{"formula": "(0001) face of ruthenium with 25% of its hcp hollows filled by oxygen in a 2×2 superstructure", "case": "intact adsorbed NMe3, 0.99 nm⁻² coverage", "xc": "r2SCAN on r2SCAN+rVV10 geometries", "work function of the adsorbate-covered surface [eV]": 4.17}
{"formula": "0.25 ML O(fcc)/Ir(111)-(2×2)", "case": "intact adsorbed AlMe2(OiPr), 0.98 nm⁻² coverage", "xc": "r2SCAN on r2SCAN+rVV10 geometries", "remark": "at best metastable, as a reacted form is lower", "work function of the adsorbate-covered surface [eV]": 5.31}
{"formula": "bare RuAl(110)", "case": "intact adsorbed EtSH, coverage 1.00 per nm²", "xc": "r2SCAN on r2SCAN+rVV10 geometries", "remark": "at best metastable, as a reacted form is lower", "work function of the adsorbate-covered surface [eV]": 3.79}
{"formula": "bare Cu(111)", "case": "reacted CCl4 (split into CCl2 (on Cu) and 2 × Cl (on Cu)), coverage 1.14 per nm²", "xc": "r2SCAN on r2SCAN+rVV10 geometries", "remark": "other products may be lower", "work function of the adsorbate-covered surface [eV]": 5.17}